| Compound | Symmetry | Functional | Remark | ΔE_mix vs. I-4m2 GaNbO4 and I-4m2 GaTaO4 [meV atom⁻¹] |
|---|---|---|---|---|
| tetragonal NbTa3Ga4O16 | #121 | PBE | doubtful: it includes the strain energy of another functional's geometry | 0.250 |